Calculated properties

## a free-standing (001) film of 6 cation layers cut from antipolar orthorhombic (Pbca) ZrO2, indexed on a 10.1 × 5.3 × 5.1 Å cell, bare, doped with 2 Al for Zr and 1 O vacancy per 53 Å² cell, dopants in the middle layers
PBEsol on r2SCAN+rVV10 geometries results
remark: not checked against measurements; the doped film is only metastable; includes a rearrangement of a face
Al incorporation energy with corundum as the source and monoclinic ZrO2 as the sink: 1.229 eV per Al
absolute value of the change in the vacuum potential jump on dopant incorporation: 0.32 eV

## a free-standing (111) film of 6 cation layers cut from monoclinic (P21/c) HfO2, bare, doped with 2 Al for Hf and 1 O vacancy per 49 Å² cell, dopants in the outermost cation layer
one-shot HSE06 on r2SCAN+rVV10 orbitals and geometries results
remark: not checked against measurements
Al incorporation energy with corundum as the source and monoclinic HfO2 as the sink: 0.570 eV per Al